First-principles data

At the r2SCAN+D3(BJ) level, trigonal SnMo2S5Te (space group P3m1) shows a formation energy per atom of -0.57 eV/atom.

According to r2SCAN, V6SnSi (space group Pm-3) has a ν_VRH of 0.373, a longitudinal sound speed in the polycrystalline material of 6.158 km s⁻¹, an isotropic aggregate VS of 2.771 km s⁻¹ and a Debye temperature ΘD from the average sound velocity of 386.9 K.

According to r2SCAN, monoclinic AgSn2InTe4 (space group P2/m) (+3% biaxial strain parallel to (100)) has a longest In bond length in the first coordination shell of 3.106 angstrom and an ε⊥ (normal to the (100) plane) of -3.418 %.

At the Stillinger-Weber (force field) level, trigonal Hg5ZnS3Se3 (space group P3m1) shows a B0 of 63 GPa.

According to MACE-MPA-0 (machine-learned potential), tetragonal Ti4MnAg3 (space group P4/mmm) has a polycrystalline shear modulus in the Voigt-Reuss-Hill approximation of 33.43 GPa, a polycrystalline Young's modulus (Hill) of 91.33 GPa, an elastic modulus C11 of 168.5 GPa, an elastic modulus C12 of 66.10 GPa, an elastic modulus C13 of 103.5 GPa and an elastic modulus C33 of 139.0 GPa.

According to GAM, tetragonal RbTl2TaSe4 (space group I-42m) has a volume per atom of 36.6 A^3/atom.

At the revTPSS level, cubic MgCoAl4O8 (space group F-43m) shows a magnetic moment of 0.21 μB/atom.

At the r2SCAN level, tetragonal Sr3NiN2O (space group P4/mmm) (+1.5% biaxial strain parallel to (001)) shows a harmonic mean of the directional hole effective masses of 0.976 m0, a maximum site-projected spin moment of 1.070 Bohr magnetons, a strain energy per atom of 3.778 meV per atom and an average of the two in-plane principal stresses (tension taken as positive) of 2.333 GPa.

At the PBEsol level, LaCe2In2 (space group Imm2) (+1.6% uniaxial strain along [100]) shows a magnetic moment of 0.28 μB/atom.

At the r2SCAN level, AuGaTe2 (space group I-42d) shows a volume per atom of 30.0 A^3/atom.

At the SevenNet-l3i5+D3(BJ) (machine-learned potential) level, monoclinic C14H8S2 (space group P2_1/c) shows a formation energy per atom of 0.00 eV/atom.

According to QSGW, cubic Pb2HfTiO6 (space group Fm-3m) (remark: doubtful: the step to a band edge, which was taken from another method's bands, may not hold here) has a calculated VBM–CBM gap of 4.04 eV.

According to PET-OMAD-S (machine-learned potential), orthorhombic LiNbS3 (space group Amm2) has a wavenumber of the lowest-lying optical phonon at the Brillouin zone centre (negative if imaginary) of -129.4 1/cm.

At the PBEsol level, Nb3ZrBi2P2 (space group P3m1) shows an elastic modulus C33 of 174.9 GPa, an elastic modulus C44 of 100.0 GPa, a ν_VRH of 0.308, a longitudinal sound speed in the polycrystalline material of 4.839 km s⁻¹, an isotropic aggregate VS of 2.547 km s⁻¹ and a Debye temperature ΘD from the average sound velocity of 314.0 K.

According to r2SCAN-L, orthorhombic TaTi3C2Ge2 (space group Pmm2) (uniaxially strained by +1.6% along [001]) has a reflectivity R(λ = 589 nm) of 47.50 %, an index of refraction at 589 nm of 3.699, an optical extinction coefficient at a wavelength of 589 nm of 2.471, an index of refraction at 193 nm of 1.365 and an optical extinction coefficient at a wavelength of 193 nm of 2.545.

According to LDA, hexagonal Y2TiPd6 (space group P6/mmm) (remark: doubtful: it includes the strain energy of another functional's geometry) has a formation energy per atom of -0.49 eV/atom.